DFT results

IGZO (space group R3m), Ga-site Pt (Pt_Ga), off-center platinum in the -1 charge state, ordered host model; hybrid DFT (HSE06) (remark: its small supercell probably lowers the symmetry); platinum–oxygen separation (2 closest O atoms neighbouring Pt or its initial position): 2.00 Å; Pt–O stretching force constant for the 2 nearest O atoms among the neighbors of Pt and of its initial site: 14.3 eV/Å²; Pt···O contact distance for the 3rd to 4th closest of the O atoms adjacent to Pt or to its site before relaxation: 2.03 Å; radial force constant for the 3rd to 4th shortest Pt–O contacts (counting O atoms neighbouring Pt or its unrelaxed site): 11.3 eV/Å²; d(Pt–O) for the 5th closest O atom among the neighbours of Pt and of its initial site: 2.61 Å; Pt–O stretching force constant for the 5th nearest O among the neighbors of Pt and of its initial site: 1.3 eV/Å²